First-principles data

crystal  space group  case  measured  method  remark  electron effective mass [m₀]
KMgH3  Pm-3m  -2.25% uniaxial strain along [111], other dimensions held  -  PBEsol  -  0.35
CsBr  Fm-3m  on the lattice of CsI  -  r2SCAN  -  0.41
Cu4Br3Cl  No. 215  -  -  PBEsol  -  0.14
Cs2AgSbCl6 double perovskite  Fm-3m  +1.2% biaxial strain in the (111) plane  -  r2SCAN  -  0.36
Al4P3As  No. 115  -  -  PBEsol  -  0.30
tetragonal zirconium(IV) oxide  -  -  -  LDA  -  0.72
LaPS4  No. 82  -  -  PBEsol  -  0.45
Ga3InP4  No. 115  -  -  LDA  doubtful  0.09
lithium fluoride  No. 225  -  -  PBEsol  -  0.89
MgSiS3  No. 148  -  -  PBEsol  -  0.49
TiSiC2  P-4m2  -  -  revPBE  -  0.45
GaAl2P2As  P3m1  +3% biaxial strain in the (0001) plane, other dimensions held  -  LDA  -  0.12
rock-salt barium monotelluride  No. 225  -  -  PBE+D3(BJ)  -  0.29
zinc-blende beryllium telluride  -  -1% [111] uniaxial strain  -  PBE+D3(BJ)  -  0.28
potassium bromoplatinite  No. 123  under biaxial strain of -1% in the (001) plane  -  r2SCAN  -  0.70
HfNiGe  F-43m  -  -  PBE+SOC  -  0.61
Mg2TiSnO6  R3  -  -  mBJ  doubtful  2.36
cubic boron monophosphide  -  under biaxial strain of +2.4% in the (001) plane  unstrained BP (zincblende, F-43m): electron mass = 0.67 m_e (300 K)  WC  -  0.30
ScInN2  No. 156  -  -  PBE  -  0.21
InB2N2P  P3m1  -  -  PBE  -  0.19
AlBAs2  No. 115  under biaxial strain of +1% in the (001) plane  -  PBE+D3(BJ)  -  0.21
A-type lanthanum sesquioxide  -  -  -  LDA  doubtful  1.30
LiInO2  I41/amd  +2% biaxial strain in the (001) plane, other dimensions held  -  PBEsol  -  0.28
ZnHgCaTe3  No. 156  -  -  LDA  -  0.05